[PBEsol] LaNi2In in P63/mmc: elastic constant C33 = 90.04 GPa, elastic constant C44 = 32.03 GPa, Voigt-Reuss-Hill Poisson ratio ν_VRH = 0.308, longitudinal sound speed in the polycrystalline material = 3.832 km/s, transverse elastic wave velocity in the polycrystal = 2.016 km/s, elastic Debye temperature θD = 250.2 K
[LDA] BaCuCrAs2 in I-4m2, neutral Cr-on-As antisite, 25-atom cell: density of electronic states g(E) within roughly 0.4 eV on either side of the Fermi level = 0.577 states/eV per atom, spin polarisation in the vicinity of the Fermi level = 45.47 %, net spin magnetization integrated over the cell = 19.74 μ_B, maximum site-projected spin moment = 4.154 μ_B
[PBEsol] Rh2Co2Hg2AlGa in P-4m2: density of electronic states g(E) within roughly 0.4 eV on either side of the Fermi level = 0.886 states/eV per atom, spin polarisation in the vicinity of the Fermi level = -18.07 %, maximum site-projected spin moment = 0.238 μ_B, mixing energy relative to RhCoHgAl and RhCoHgGa in the F-43m structure = -1.309 meV atom⁻¹
[r2SCAN+rVV10] CrFe2GaC in P4/mmm, neutral C vacancy defect, 30-atom cell, from the pure elements: defect formation energy = 0.06 eV
[r2SCAN+D3(BJ)] MgCd6Te7 in Cm, Sb substituting for Cd (site 3 of 3), 1 in 12 (remark: doubtful: it includes the strain energy of another functional's geometry): energy of substitution = 2.44 eV
[LDA] In2GeS in I-42d (remark: doubtful: it includes the strain energy of another functional's geometry): ΔHf = -0.24 eV/atom
[SOGGA] TmC3O6H3 in R3m, S atom occupying an O lattice site (3-fold site), 16.7% S: density of electronic states g(E) within roughly 0.4 eV on either side of the Fermi level = 0.469 states/eV per atom, spin polarisation in the vicinity of the Fermi level = -84.49 %, net spin magnetization integrated over the cell = 2 μ_B, maximum site-projected spin moment = 1.730 μ_B
[HSE06] Co2NiAl3 in P3m1, (11-20) facet, 4.0 Å film: magnetic moment per atom = 0.53 μB per atom
[rev-vdW-DF2] Sn7Ge2Si7 in P2, neutral Sn-on-Ge antisite, 32-atom cell: density of electronic states g(E) within roughly 0.4 eV on either side of the Fermi level = 0.063 states/eV per atom
[PBEsol] Sc4AsSb3 in Cmmm, neutral Sb-on-As antisite, 32-atom cell, from the pure elements: defect formation energy = 0.74 eV
[PBEsol] TiPt4Ni3Si8 in Pm, Co substituting for Pt (site 2 of 4), 1 in 8: density of electronic states g(E) within roughly 0.4 eV on either side of the Fermi level = 0.416 states/eV per atom
[HSE06] La8RuIrPt2 in P2/m: density of electronic states g(E) within roughly 0.4 eV on either side of the Fermi level = 0.722 states/eV per atom